With r²SCAN, we obtain for PbSi5Ge6 (P3m1) (-1.5% axial strain in the [0001] direction) a mean transverse strain ε_trans of 0.257 %.
With PBE, we obtain for La2PbS4 (I-42d) (-1.5% axial strain in the [110] direction) a mean transverse strain ε_trans of 0.596 %.
Calculations on hexagonal perovskite rubidium nickel chloride (+1% axial strain in the [0001] direction) with r²SCAN yield a mean transverse strain ε_trans of -0.155 %.
With r²SCAN, we obtain for nitratine (NaNO3) (R-3c) (+0.5% uniaxial strain along [11-20]) a mean transverse strain ε_trans of -0.186 %.
Calculations on alpha-boron suboxide (-4.5% axial strain in the [0001] direction) with r²SCAN yield a mean transverse strain ε_trans of 0.348 %.
With PBE, we obtain for ZrTi2N3 (P-3m1) (-0.75% axial strain in the [0001] direction) a mean transverse strain ε_trans of 0.228 %.
With r²SCAN, we obtain for Ag3Cu3Sn2 (P-6m2) (-1.2% axial strain in the [1-100] direction) a mean transverse strain ε_trans of 0.436 %.
Calculations on LaYSc2O6 (P-6m2) (+2% uniaxial strain along [1-100]) with PBE yield a mean transverse strain ε_trans of -0.676 %.
Calculations on tetragonal barium titanate (+2.4% axial strain in the [001] direction) with PBE yield a mean transverse strain ε_trans of -0.493 %.
With PBE, we obtain for ordered PbS0.5Se0.5 (R-3m) (-1.5% axial strain in the [1-100] direction) a mean transverse strain ε_trans of 0.468 %.
With PBEsol, we obtain for MnCoPd3Ni3 (P-4m2) (-1% uniaxial strain along [001]) a mean transverse strain ε_trans of 0.383 %.
Calculations on MgSnSeTe (P4/mmm) (+1.5% axial strain in the [110] direction) with PBE yield a mean transverse strain ε_trans of -0.233 %.
Calculations on 18R-ZnS (R3m) (-0.5% uniaxial strain along [0001]) with PBEsol yield a mean transverse strain ε_trans of 0.124 %.
Calculations on AgCu2Sb (P3m1) (+0.75% axial strain in the [11-20] direction) with PBE yield a mean transverse strain ε_trans of -0.378 %.
With PBEsol, we obtain for Zr10CrSb5 (I422) (+1% axial strain in the [110] direction) a mean transverse strain ε_trans of -0.256 %.
Calculations on ZrSn3Se8 (P-3m1) (+1.5% uniaxial strain along [1-100]) with PBE+D3(BJ) yield a mean transverse strain ε_trans of -0.497 %.